{"compound": "tungsten trioxide", "space_group": "#14", "system": "Sr_W center", "method": "r²SCAN", "net atomic charge of Sr from Bader analysis, defect charge state +4 [e]": 1.75, "net atomic charge of Sr from Bader analysis, defect charge state +2 [e]": 1.71, "net atomic charge of Sr from Bader analysis, defect charge state 0 [e]": 1.70, "net atomic charge of Sr from Bader analysis, defect charge state -2 [e]": 1.67, "net atomic charge of Sr from Bader analysis, defect charge state -4 [e]": 1.65}